With r2SCAN+U, we obtain for MoP2O7 [P2_1/c] a saturation magnetic polarisation Js of 0.17 T.